Formula & Symmetry & Method & Remark & Energy of mixing from CdSe and CdO in the F-43m structure [meV/atom] \\
\hline
Cd4SeO3 & P-43m & PBEsol+D3 & - & 57.68 \\
Cd2SeO & P-4m2 & PBEsol & doubtful: the cell and its end members may not have kept one structure & 85.28 \\